compound, space group, functional, electron-phonon coupling constant λ (r2SCAN)
beta′-Ni2TiAl, -, linear response in r²SCAN, 0.62
YPdGa, Pnma, linear response in r²SCAN, 0.51
Pt3Ga7, Im-3m, linear response in r²SCAN, 0.35
Ca2Pt2Cu, Immm, linear response in r²SCAN, 0.21
MgTi3N4, Pm-3m, linear response in r²SCAN, 0.50
ScZr3, P6_3/mmc, linear response in r²SCAN, 0.44
BaPb6Sn2, P4/mmm, linear response in r²SCAN, 0.95
TiNb3C4, Cmmm, linear response in r²SCAN, 0.77
LaPt8As2, C2/m, linear response in r²SCAN, 0.38
L12 ScIn3, -, linear response in r²SCAN, 0.53
La2InGe2, P4/mbm, linear response in r²SCAN, 0.52
NaPtGe3, I4mm, linear response in r²SCAN, 0.93